With HSE06 on r2SCAN geometries, we obtain for an O atom (neighbours Zn at 1.95 Å (which has 4 O), Zn at 1.97 Å (4 O), In at 2.19 Å (6 O), In at 2.30 Å (6 O); 2.44 Å from the defect) at interstitial H (charge 0; as H on metal; nearest metals Zn at 1.7 Å, In at 2.4 Å, Zn at 2.8 Å, In at 2.9 Å and Zn at 3.1 Å) in amorphous oxide of In and Zn in the atomic ratio 1:2 (remark: a learned potential made the glass; the structure isn't a minimum in HSE06; this form is never the stable one in HSE06) an isotropic ¹⁷O hyperfine coupling of -31.8 MHz, a principal ¹⁷O hyperfine value (smallest in size) of -1.2 MHz, a principal ¹⁷O hyperfine value (middle in size) of -1.7 MHz and a principal ¹⁷O hyperfine value (largest in size) of -92.4 MHz. Calculations on gaseous Mo(PMe3)2 (name: bis(trimethylphosphine)molybdenum) with binary-encounter-Bethe (BEB) theory on Hartree-Fock orbitals with an ωB97M-V threshold (remark: not checked against measurements; Hartree-Fock's electronic state may differ from DFT's) yield an electron-impact ionization rate coefficient (Maxwellian electrons, kT = 2 eV) of 1e-14 m³/s, an electron-impact ionization rate coefficient (Maxwellian electrons, kT = 3 eV) of 3e-14 m³/s, an electron-impact ionization rate coefficient (Maxwellian electrons, kT = 5 eV) of 9.3e-14 m³/s and an electron-impact ionization rate coefficient (Maxwellian electrons, kT = 10 eV) of 3.1e-13 m³/s. Calculations on a tungsten dopant on a germanium site in rutile GeO₂ (space group P4₂/mnm) (most stable geometry for each charge state) with r2SCAN meta-GGA (remark: one charge would lose its carrier to a band; not checked against measurements) yield a transition level above valence band (+1/0) of 2.61 eV, a pressure coefficient of the transition level's height above the valence band (+1/0) of 9 meV/GPa and a pressure coefficient of the transition level's depth below the conduction band (+1/0) of 43 meV/GPa. Calculations on C2H4 adsorbed on Ir(111) precovered with 3.9 CH3C per nm² (1.03 nm² cell) with r2SCAN+rVV10//rev-vdW-DF2 (remark: the same calculation in rev-vdW-DF2 missed its lab check on clean surfaces) yield an adsorption energy (negative if bound) of -1.35 eV and a change in adsorption energy from the clean surface (positive if weaker) of 0.25 eV.